LDA gives a (0001)-oriented Mo3 Nb4 V2 surface (P-3m1) (16.3-Å-thick slab) a work function of 3.79 eV.